Computed values

r2SCAN gives β-Ti₂Se a mean on-site interatomic force constant (IFC) for Ti of 147 N/m and a mean on-site interatomic force constant (IFC) for Se of 189 N/m.

r2SCAN+rVV10 predicts that KPb₂I₅ (space group I4/mcm) has a mean on-site interatomic force constant (IFC) for K of 13 N/m, a mean on-site interatomic force constant (IFC) for Pb of 39 N/m and a mean on-site interatomic force constant (IFC) for I of 40 N/m.

r2SCAN predicts that BaLa2ZnS5 (space group I4/mcm) has a mean on-site interatomic force constant (IFC) for Ba of 45 N/m, a mean on-site interatomic force constant (IFC) for La of 114 N/m, a mean on-site interatomic force constant (IFC) for Zn of 121 N/m and a mean on-site interatomic force constant (IFC) for S of 96 N/m.

r2SCAN+rVV10 gives Ge₂SiSe₄ (space group P2₁/c) a mean on-site interatomic force constant (IFC) for Ge of 77 N/m, a mean on-site interatomic force constant (IFC) for Si of 247 N/m and a mean on-site interatomic force constant (IFC) for Se of 117 N/m.